Computed values

With CCSD(T)//ωB97X-D3(BJ), we obtain for the gas-phase dissociative ionization e⁻ + InBr3(SMe2) → InBr3 + Me2S⁺ + 2 e⁻ (remark: not checked against measurements) a thermochemical threshold energy at 0 K of 9.74 eV. Calculations on a complex of an Al-site vacancy and a Ge substitutional on Al (V$_{Al}$–Ge$_{Al}$) in wurtzite aluminium nitride (space group P6$_{3}$mc) (charge -1, spin 1/2, about Cs symmetry, nucleus: Al with 4 N at 1.89 to 1.91 Å, 2.79 Å from the atom with the most spin) with HSE06 (remark: the isotropic part lacks core polarization) yield an isotropic ²⁷Al hyperfine coupling a of 2.73 MHz and an axial ²⁷Al hyperfine coupling b (A∥ = a + 2b) of 0.37 MHz. With r2SCAN, we obtain for a Ga atom (bonded to 4 O; 3.60 Å from the defect) at interstitial H (charge -1; as a hydroxyl; nearest metals Zn at 2.3 Å, Zn at 2.4 Å, In at 2.4 Å, Zn at 2.5 Å and Ga at 3.3 Å) in amorphous oxide with a metal composition of In:Ga:Zn = 2:1:2 (remark: such values missed their lab check; a learned potential made the glass; it may ionize in a larger cell; metals trap two of the electrons, and in HSE06 such forms are almost never as stable as charge +1; the sign means little, as η is near 1) a quadrupole coupling C_Q of ⁷¹Ga of -8.2 MHz and a field-gradient asymmetry η of 0.94. Calculations on gaseous Zr(GeH3)Cl3⁺ (doublet, rearranged, cation of: trichloro(germyl)zirconium) with ωB97X-D3(BJ) yield a zero-point energy of 0.719 eV, a lowest harmonic wavenumber of 39 cm-1 and a highest harmonic wavenumber of 2291 cm-1. Calculations on niobium trialuminide (space group I4/mmm) (D022 structure, under a constant hydrostatic pressure of 4 GPa, in tension along [100], other stresses relaxed, stress and strain counted from the hydrostatic state) with PBEsol yield a true tensile stress (at 13.8% tensile strain) of 23.5 GPa and a true tensile stress (at 14.4% tensile strain) of 23.6 GPa. Calculations on a complex of a Zn substitutional on Ga and a Sc substitutional on Ga (Zn$_{Ga}$–Sc$_{Ga}$) in wurtzite gallium mononitride (space group P6$_{3}$mc) (charge 0, spin 1/2, about Cs symmetry, nucleus: Ga with 4 N at 1.93 to 1.96 Å, 1.95 Å from the atom with the most spin) with PBEsol on HSE06 geometries yield a quadrupole coupling eQVzz/h of ⁶⁹Ga of 10.6 MHz and a net spin on the atom (in its Voronoi cell) of -0.001 electrons. With a mean-field microkinetic model on r2SCAN+rVV10//rev-vdW-DF2 (worse than guessing on published processes), we obtain for W(CH$_{3}$)$_{6}$ + O$_{2}$ + CH$_{3}$OH thermal ALD of W on an W(110) substrate, reactants dosed in the order listed (doses: 10 Pa for 2 s then 100 Pa for 10 s then 100 Pa for 10 s, with 5 s purges) (remark: this model missed its lab check; the model has no sink for the precursor's carbon, so any that stays limits growth; no sign that the precursor is stable; saturation is unsure, as dense layers rebuild the surface; near this end, a gap in growth may be false, as a full layer can jam in the model) a highest temperature of the ALD window (scanned from 50 to 400 °C) of 200 °C. With RPBE//r2SCAN+rVV10, we obtain for the reaction O-H* + O-SbCl2* → (O)2SbCl* + HCl (later ligand exchange; following O-H* + SbCl3 → O-SbCl2* + HCl; the grafted Sb is bonded to one O of the surface) on amorphous SiO2 with 4.1 OH per nm² (1.45 nm² cell) (remark: not checked against measurements; one patch of a glass that a learned potential made) a reaction energy (to the separated products) of 0.59 eV, a reaction energy (to the adsorbed products, before desorption) of 0.47 eV and a desorption energy of the gaseous product of 0.12 eV. Calculations on a Si atom (bonded to 2 O at 1.64 Å, 1 C at 2.01 Å and 1 Si at 2.48 Å; 1.6 Å from the defect's centre; 1.3 Å into the amorphous SiO2 from the interface) at an O vacancy (charge 0; 1.7 Å into the amorphous SiO2 from the interface) in a stack of SiO$_{2}$/4H-SiC(11$\bar{2}$0) stack with PBEsol ΔSCF on HSE06 geometries (remark: atoms' shifts narrowly missed their lab check; one small model of the interface; the frozen core made Si's shifts 12% too large in test molecules; includes this model's interface dipole) yield a core-level Si 2p binding-energy shift (relative to the mean line inside the 4H-SiC without the defect) of 1.07 eV, an initial-state part of the Si 2p shift (relative to the mean line inside the 4H-SiC without the defect) of 0.83 eV and a final-state (screening) part of the Si 2p shift (relative to the mean line inside the 4H-SiC without the defect) of 0.24 eV. Calculations on N on O's site near the interface of amorphous Al2O3 on amorphous InGaZn4O7 (1.0 Å into the amorphous InGaZn4O7 from interface 1, at a site bonded to 1 Al + 2 Ga + 1 Zn) with TASK (remark: one site in one model; a metastable level in HSE06; the glass itself may hold the carrier; the same calculation in HSE06 missed its lab check) yield a transition level above valence band of amorphous InGaZn4O7 (0/-1) of 0.40 eV. With harmonic transition-state theory on RPBE//rev-vdW-DF2, we obtain for the dissociation of adsorbed IrF$_{6}$ into adsorbed IrF$_{5}$ and F on CH$_{3}$-precovered Ir(211) (6.4 CH$_{3}$ per nm²) (1.09 nm² cell) (remark: may be too fast, as any rise to the separated fragments isn't counted) a log10 of the forward rate constant in s⁻¹ (200 °C) of 6.2, a log10 of the forward rate constant in s⁻¹ (300 °C) of 7.3, a log10 of the forward rate constant in s⁻¹ (400 °C) of 8.1 and a log10 of the reaction probability per collision from the gas (300 °C, if the layer doesn't block it) of -3.9. With PBEsol (partly with r2SCAN force constants) + T-matrix and Boltzmann transport, we obtain for a Cu interstitial (Cu$_{i}$) in elemental silicon-I (neutral, 1 unpaired electron) (remark: the same calculation in r2SCAN missed its lab check; leaves out scattering by the defect's spin or reorientation; sensitive to a small gap between the defect's levels) a lattice thermal conductivity at 300 K (1e17 defects/cm³) of 130 W/(m K), a lattice thermal conductivity at 300 K (1e18 defects/cm³) of 125 W/(m K), a lattice thermal conductivity at 300 K (1e19 defects/cm³) of 107 W/(m K), a lattice thermal conductivity at 300 K (1e20 defects/cm³) of 64.7 W/(m K) and a lattice thermal conductivity at 300 K (1e21 defects/cm³) of 24.8 W/(m K). Calculations on the gas-phase reaction HfI$_{4}$ + HBr → HfBrI$_{3}$ + HI with transition-state theory with Eckart tunneling on ωB97M-V//ωB97X-D3(BJ) (remark: this method missed its lab check on rates) yield a log10 of the rate constant in cm³ molecule⁻¹ s⁻¹ (100 °C, high-pressure limit) of -16.8, a log10 of the rate constant in cm³ molecule⁻¹ s⁻¹ (200 °C, high-pressure limit) of -15.8, a log10 of the rate constant in cm³ molecule⁻¹ s⁻¹ (300 °C, high-pressure limit) of -15.1 and a log10 of the rate constant in cm³ molecule⁻¹ s⁻¹ (400 °C, high-pressure limit) of -14.6. With r2SCAN, we obtain for an O atom (bonded to 3 In and 1 Zn; 3.41 Å from the defect) at two interstitial H from a split H2 (charge 0; as one H on metal and a hydroxyl; the metals nearest to either H are Zn at 1.6 Å, Zn at 1.9 Å, Ga at 2.3 Å, Zn at 2.5 Å and In at 2.7 Å) in amorphous oxide with a metal composition of In:Ga:Zn = 3:1:2 (remark: such values missed their lab check; a learned potential made the glass; includes a lasting rearrangement of the glass) a quadrupole coupling C_Q of ¹⁷O of 2.38 MHz and a field-gradient asymmetry η of 0.32. Calculations on an O atom (bonded to 4 In; 2.83 Å from the defect) at an O vacancy holding one H (charge +1; as H on metal; the missing O was bonded to 3 In; nearest metals In at 2.0 Å, In at 2.5 Å, In at 3.2 Å, In at 3.3 Å and Ga at 3.5 Å) in amorphous In-Ga-Zn oxide (In:Ga:Zn = 3:2:1) with LAK on r2SCAN geometries (remark: such values missed their lab check; a learned potential made the glass) yield a quadrupole coupling C_Q of ¹⁷O of -2.45 MHz. Calculations on Sc on Ge's site in Ge4Se3S (space group P-1) (an ordered alloy, on the 2i site with 1 S + 2 Se neighbours at a mean 2.53 Å) with r2SCAN+rVV10 with HSE06 band edges + a hydrogenic model with r2SCAN's band mass (remark: less sure for a partly filled d or f shell; this method missed its lab check) yield a transition level above valence band (+1/0) of 1.44 eV and a transition level below conduction band (+1/0) of 0.01 eV. With DD-PBE0 on HSE06 geometries, we obtain for C on O's site next to interstitial Cu in alpha-Al2O3 (space group R-3c) (charge +1, spin 1, about C1 symmetry, nucleus: Al with 5 O at 1.84 to 2.10 Å and 1 C at 1.97 Å, 1.97 Å from the atom with the most spin) a quadrupole coupling eQVzz/h of ²⁷Al of -9.90 MHz and a net spin on the atom (in its Voronoi cell) of 0.034 electrons. Calculations on a complex of a N substitutional on O and a N substitutional on O (N$_{O}$–N$_{O}$) in monoclinic zirconium oxide (space group P2$_{1}$/c) (charge +1, spin 1/2, on the O site with 3 Zr at a mean 2.09 Å and the O site with 3 Zr at a mean 2.09 Å, about C1 symmetry, nucleus: O with 4 Zr at 2.16 to 2.28 Å, 5.09 Å from the atom with the most spin) with HSE06 yield a principal ¹⁷O hyperfine value (smallest in size) of -4.46 MHz, a principal ¹⁷O hyperfine value (middle in size) of -4.54 MHz, a principal ¹⁷O hyperfine value (largest in size) of -7.86 MHz and a core-polarization part of the isotropic ¹⁷O hyperfine coupling of 0.80 MHz. With HSE06, we obtain for a complex of an O interstitial and a Si-site vacancy (O$_{i}$–V$_{Si}$) in 4H-carborundum (space group P6$_{3}$mc) (on the hexagonal site of Si, net spin 0 μB at charge 0 and 1 μB at charge -1) (remark: the same atoms are lower as another defect; the spin is unsure; may be a broken-symmetry spin state; other motions may carry the capture; such barriers missed their lab check, and real ones can be far lower) a Marcus capture barrier (electron capture at charge 0) of 0.22 eV. With r2SCAN, we obtain for a Zn atom (bonded to 4 O at 1.90 to 2.11 Å) in amorphous oxide with a metal composition of In:Ga:Zn = 1:1:2 (defect-free, quenched sample 7) (remark: such values missed their lab check; a learned potential made the glass) a quadrupole coupling C_Q of ⁶⁷Zn of 27.9 MHz and a field-gradient asymmetry η of 0.04. With r2SCAN, we obtain for an In atom (bonded to 6 O at 2.10 to 2.28 Å) (the higher in coupling of 2 such) in amorphous In2O3 (defect-free, quenched sample 7) (remark: such values missed their lab check, which had only other elements; a learned potential made the glass) a quadrupole coupling C_Q of ¹¹⁵In of -133 MHz and a field-gradient asymmetry η of 0.73. With harmonic transition-state theory on optB88-vdW//rev-vdW-DF2, we obtain for Al(CH$_{3}$)$_{2}$Cl(ads) → Al(CH$_{3}$)Cl(ads) + CH$_{3}$(ads) on the Al-terminated (110) surface of Al$_{3}$Ta at a CH$_{3}$O precoverage of 8.6 nm⁻² (1.4 nm² cell) (remark: the same calculation in rev-vdW-DF2 missed its lab check on clean surfaces' barriers; an adsorbed state may be short-lived; the layer has a lower arrangement that the search missed; the surface itself rearranges; the layer rearranges into a higher form than its reference, and a lower one may exist; may be too fast, as any rise to the separated fragments isn't counted) a log10 of the forward rate constant in s⁻¹ (200 °C) of -5.7, a log10 of the forward rate constant in s⁻¹ (300 °C) of -2.9 and a log10 of the forward rate constant in s⁻¹ (400 °C) of -1.0. Calculations on the recoil ejection of AlO from the surface of initially clean Al(111) with 21.8 O atoms added per nm² (kick along the outward normal to the group AlO as a whole with ligands that it shared with its neighbours, which has 4 Al-Al, 3 Al-O and 2 O-Al bonds to the surface and whose Al lies 0.66 Å below the highest atom, 0.83 nm² cell at 0 K) with RPBE on r2SCAN geometries (remark: the same calculation in r2SCAN missed its lab check on differences between elements' cohesive energies) yield a frozen-atom removal energy (to take neutral AlO far away with every atom frozen) of 11.07 eV. Calculations on the etch step (*NH)(*O)SiF2 + HF(g) + NH3(g) → (*NH)SiF3 + *OH + NH3(g) (HF breaking the Si-O back bond, with NH3 as the proton's relay; once the site has reacted with 1 HF) on amorphous Si$_{2}$N$_{2}$O terminated with 1.7 NH$_{2}$, 3.4 OH and 3.4 NH groups per nm² (at the Si that starts bonded to F at 1.58, F at 1.60, O at 1.62 and N at 1.68 Å, whose 1.62 Å bond breaks, 1.18 nm² cell) with r2SCAN+rVV10 (remark: its edge-sharing tetrahedra may be unusually reactive; one patch of a glass that a learned potential made; one site of one small amorphous model; the surface is metastable, as it has a lower form) yield a length of the new Si-F bond in the product of 1.60 Å and a length of the new O-H bond in the product of 0.99 Å. With r2SCAN+rVV10//rev-vdW-DF2, we obtain for the reaction Co(Me-amd)2* → Co(Me-amd)* + Me-amd* on Si-terminated CoSi2(111) precovered with 5.4 CH3 per nm² (1.49 nm² cell, Me-amd: N,N'-dimethylacetamidinate) (remark: the same calculation in rev-vdW-DF2 missed its lab check on clean surfaces' barriers; the surface itself rearranges; an adsorbed state may be short-lived; the barrier may be far too high, as the path may not begin at the reactant's lowest pose; the barrier may be far too high, as the top wasn't joined to the reactant; no saddle, as the path falls straight to the products; may be bound too weakly, as this method favours another spin) an energy of the proposed path's top above the adsorbed reactant of 0.44 eV. With r2SCAN+rVV10, we obtain for the band of the antisymmetric deformation of CH3 bonded to N (the lower in wavenumber of 2 such; 2 modes per cell) at the reacting site before the step NMe2* + H* → HNMe2 (earlier: HNMe2 dissociates at a bond to H) on adsorbate-free Ru(0001) (1.0 nm² cell) (remark: not checked against measurements) an infrared intensity (per cell, field normal to the surface) of 0.0 km/mol. With harmonic transition-state theory on optB88-vdW//rev-vdW-DF2, we obtain for Mo(C$_{6}$H$_{6}$) + O → Mo + cyclo[CH(O)CHCHCHCHCH], all adsorbed, on Mo(321) (remark: the same calculation in rev-vdW-DF2 missed its lab check on barriers; an adsorbate's ring lies on the surface, and has nearly left its metal; the barrier may be far too high, as the path may not begin at the reactant's lowest pose; the path's real top is probably higher; only an estimate, as no saddle converged) a log10 of the forward rate constant in s⁻¹ (200 °C, per site at unit coverages) of -12.6, a log10 of the forward rate constant in s⁻¹ (300 °C, per site at unit coverages) of -8.0 and a log10 of the forward rate constant in s⁻¹ (400 °C, per site at unit coverages) of -4.8. With HSE06 on r2SCAN geometries, we obtain for a Zn atom (bonded to 4 O; 2.73 Å from the defect) at interstitial H (charge -1; as a hydroxyl; nearest metals In at 2.4 Å, In at 2.6 Å, Zn at 2.7 Å, Zn at 2.7 Å and In at 2.8 Å) in amorphous In-Zn mixed oxide with a molar In-to-Zn ratio of 2:1 (remark: such values missed their lab check; a learned potential made the glass; it may ionize in a larger cell; metals trap two of the electrons, and in HSE06 such forms are almost never as stable as charge +1) a quadrupole coupling C_Q of ⁶⁷Zn of 20.9 MHz. Calculations on carbon interstitial close to the amorphous HfO$_{2}$/amorphous InGaZn$_{4}$O$_{7}$ interface (1.1 Å into the amorphous InGaZn4O7 from interface 2, bonded to 3 O at charge +4, bonded to 1 In + 2 O at charge 0) with TASK (remark: one site in one model; one charge is only metastable; the glass itself may hold the carrier; includes a wider rearrangement of the stack; the defect moves or rebonds away from this site; not converged with the cell's size; an unsure charge correction; its depth differs with its charge; the same calculation in HSE06 missed its lab check) yield a transition level above valence band of amorphous InGaZn4O7 (+4/0) of 2.43 eV. Calculations on a complex of a Si substitutional on As and Ga on the As site (Si$_{As}$–Ga$_{As}$) in cubic gallium monoarsenide (charge 0, spin 1/2, about C1 symmetry, nucleus: Ga with 1 Ga at 2.39 Å and 3 As at 2.43 to 2.49 Å, 2.39 Å from the atom with the most spin) with PBEsol on HSE06 geometries (remark: sensitive to the k-mesh; rough, as it's sensitive to the k-mesh; the isotropic part lacks core polarization) yield an isotropic ⁶⁹Ga hyperfine coupling a of -37.7 MHz and an axial ⁶⁹Ga hyperfine coupling b (A∥ = a + 2b) of -0.56 MHz. With optB88-vdW//rev-vdW-DF2, we obtain for dissociation of adsorbed Si$_{3}$H$_{8}$ into SiH$_{3}$SiH$_{2}$SiH$_{2}$* and H* on the Ru/Si-terminated (110) surface of CsCl-type RuSi at a Cl precoverage of 7.2 nm⁻² (0.97 nm² cell) (remark: the same calculation in rev-vdW-DF2 missed its lab check on clean surfaces' barriers; the surface itself rearranges; the layer rearranges into a higher form than its reference, and a lower one may exist; the barrier may be too high, as the path starts above the reactants' lowest state; the saddle has no imaginary mode on a rigid slab; the saddle is mainly another motion than the bond's breaking) a reverse activation barrier from the separately adsorbed products of 0.10 eV. Calculations on a free-standing (101) film of 6 cation layers cut from tetragonal (P42/nmc) ZrO2 (indexed on a 3.6 × 3.6 × 5.2 Å cell, with 2 H2O taken up on each face, doped with 2 La for Zr and 1 O vacancy per 45 Å² cell, dopants in the middle layers) with one-shot HSE06 on r2SCAN+rVV10 orbitals and geometries (remark: not checked against measurements; sensitive to the arrangement of H; the k-mesh can miss a band edge) yield an ionisation energy (face with the higher vacuum level) of 7.70 eV, an ionisation energy (face with the lower vacuum level) of 7.52 eV, an electron affinity (face with the higher vacuum level) of 2.27 eV, an electron affinity (face with the lower vacuum level) of 2.09 eV and a calculated band gap (counting any surface states) of 5.43 eV.